Calculated properties

According to RPBE+D4, H at the coincidence interface of Cu(111) with two sheets of 2H-MoS2 (1 solute per 1.04 nm², 19:12 surface unit cell match, twist angle 6.6°, MoS$_2$ strain -0.2% and -0.2%) (remark: not checked against measurements; an idealized interface, with no sites tried inside the MoS2) has a minimum segregation energy over all sites, relative to an interstitial site in bulk Cu (negative if bound) of 0.02 eV.